Simulation summary

According to r²SCAN+rVV10, PaRhTe2 in P21/m has a volume of 29.0 Å³/atom. According to r²SCAN+rVV10, C10H10Cl6N2Os in Ibam has a sizes of spin moments (with spin-orbit coupling, Os) of 1.10 μB. At the r²SCAN+rVV10 level, InY2S in R-3m shows a shear modulus of 39.7 GPa, a Young's modulus of 101 GPa, a Poisson ratio of 0.28, a density of 5.44 g/cm³, a hydrostatic bulk modulus of 74.8 GPa and a universal anisotropy index of 2.5. According to r²SCAN, Au2Pt2Ba5 in Cmce has an electrons per atom (filled shells, Ba 5p) of 6.0, a band centre from the Fermi level (filled shells, Ba 5p) of -14.17 eV, an electrons per atom (filled shells, Pt 5d) of 9.5, a band centre from the Fermi level (filled shells, Pt 5d) of -2.72 eV, an electrons per atom (filled shells, Au 5d) of 9.9 and a band centre from the Fermi level (filled shells, Au 5d) of -4.67 eV. At the r²SCAN level, CaRhGa in P4/nmm shows a states at the Fermi level per eV per atom of its element (Ca 3d) of 0.14, a states at the Fermi level per eV per atom of its element (Rh 4d) of 0.16, a states at the Fermi level per eV per atom of its element (Ga 4s) of 0.017 and a states at the Fermi level per eV per atom of its element (Ga 4p) of 0.36. At the r²SCAN level, Bi2Rh3La2 in I213 shows a states at the Fermi level of 0.43 per eV per atom. According to r²SCAN shifted to the HSE06 gap, TaRhCa2O6 in P21/c has a refractive index at 589 nm (at 18° from c) of 2.30, a refractive index at 589 nm (at 52° from a) of 2.32 and a refractive index at 589 nm (along b) of 2.34. At the r²SCAN level, IrCaGe3 in I4mm shows a volume of 19.5 Å³/atom. At the r²SCAN level, Pt3MgCa2Si4 in P-4m2 shows a colour CIELAB (L*) of 79, a colour CIELAB (a*) of 1, a colour CIELAB (b*) of 16 and a colour CIELAB (C*) of 16. According to r²SCAN+rVV10, C16H14BrNO2 in P21 has an energy above hull of 251 meV/atom, a cohesive energy of 5.04 eV/atom and a density of 1.61 g/cm³. At the r²SCAN level, ZnFeMn4N2 in P-6m2 shows a bulk modulus of 107 GPa. At the r²SCAN+rVV10 level, Bi2Au3Rb3 in R-3m shows a hole mass (in the ab plane) of 0.66 m_e and a hole mass (along c) of 0.32 m_e. According to r²SCAN, AcBeGeH in P3m1 has a nearest neighbours (Be–H) of 1.50 Å, a nearest neighbours (Be–Ge) of 2.44 Å and a nearest neighbours (Ac–H) of 2.49 Å. At the r²SCAN+rVV10 level, MnCa2BaSe4 in Cmcm shows a largest spin moment within a sphere of 4.13 μB. According to r²SCAN, InZn2Sc6 in Immm has an electrons per atom (filled shells, In 5p) of 3.1 and a band centre from the Fermi level (filled shells, In 5p) of -1.97 eV. At the r²SCAN level, Zn4RhY5 in P4/mmm shows a resistivity times mean free path along worst axis of 19.7 ×10⁻¹⁶ Ω m². At the r²SCAN+rVV10 level, C11H12Au2Cl8N2 in Ima2 shows an electrons per atom (filled shells, C 2p) of 2.8, a band centre from the valence band top (filled shells, C 2p) of -4.93 eV, an electrons per atom (filled shells, Cl 3p) of 5.4 and a band centre from the valence band top (filled shells, Cl 3p) of -1.38 eV. According to r²SCAN+rVV10, In5Se8 in F-43m has a mean Bader charge (In) of 1.22 e and a mean Bader charge (Se) of -0.76 e. At the r²SCAN+U level, ZnCrSF5 in P1 shows a mean Bader basin volume (Zn) of 11.3 Å³, a mean Bader basin volume (Cr) of 7.5 Å³, a mean Bader basin volume (S) of 23.7 Å³ and a mean Bader basin volume (F) of 14.4 Å³. According to r²SCAN, Pd2LaGeP in I4mm has a resistivity times mean free path along worst axis of 17.3 ×10⁻¹⁶ Ω m². At the r²SCAN+rVV10 level, LaICl2 in P21/m shows a formation energy of -2.51 eV/atom. According to r²SCAN, Mg4NiGa in I4/mcm has an absorption of a small sphere in water (400 to 700 nm) of 14 μm²/μm³ and an absorption of a small sphere in water (700 to 1350 nm) of 3.4 μm²/μm³. According to r²SCAN, Cs2TlTiOF5 in I4mm has an electrons per atom (filled shells, Ti 3d) of 1.9, a band centre from the valence band top (filled shells, Ti 3d) of -3.14 eV, an electrons per atom (filled shells, O 2p) of 4.8, a band centre from the valence band top (filled shells, O 2p) of -1.21 eV, an electrons per atom (filled shells, F 2p) of 5.7 and a band centre from the valence band top (filled shells, F 2p) of -3.15 eV. At the r²SCAN level, potassium sulphamate (KNH2SO3) in Pbcm shows an electrons per atom (filled shells, S 3p) of 1.3, a band centre from the valence band top (filled shells, S 3p) of -6.08 eV, an electrons per atom (filled shells, O 2p) of 4.9 and a band centre from the valence band top (filled shells, O 2p) of -2.54 eV. At the r²SCAN+rVV10 level, AuRb2AsS4 in P21/m shows a mean electron effective mass of 0.48 m_e. At the r²SCAN level, Al3Ti2Zr in Cmmm shows a mean Bader charge (Zr) of 0.69 e, a mean Bader charge (Ti) of 0.80 e and a mean Bader charge (Al) of -0.77 e. According to r²SCAN+U, K2Sr3Mn2P6O21 in P21 has an electron mass (at 11° from c) of 0.57 m_e and an electron mass (across that direction) of 0.56 m_e. At the r²SCAN level, GaAu6Ba in R-3m shows a reflectance (450 nm) of 55 %, a reflectance (550 nm) of 60 %, a reflectance (633 nm) of 63 % and a reflectance (650 nm) of 63 %. According to r²SCAN+rVV10 shifted to the HSE06 gap, Sn2GeTe3 in Pm has a refractive index at long wavelengths of 6.13, an electronic permittivity of 37.5, a refractive index at 589 nm of 4.71, a birefringence at long wavelengths of 0.287, a birefringence at 589 nm of 0.756 and an onset of direct absorption at 1 per μm of 0.55 eV. According to r²SCAN, In2Ni2Ca3 in Pbcm has an electrons per atom (filled shells, Ni 3d) of 9.0, a band centre from the Fermi level (filled shells, Ni 3d) of -1.35 eV, an electrons per atom (filled shells, In 5s) of 1.5, a band centre from the Fermi level (filled shells, In 5s) of -5.58 eV, an electrons per atom (filled shells, In 5p) of 3.1 and a band centre from the Fermi level (filled shells, In 5p) of -1.73 eV. According to r²SCAN, AlNb2Zr in Cmcm has a formation energy of -0.22 eV/atom. At the r²SCAN level, PdSr2Ba2 in P4/mmm shows a colour CIELAB (L*) of 80, a colour CIELAB (a*) of 4, a colour CIELAB (b*) of 25 and a colour CIELAB (C*) of 26.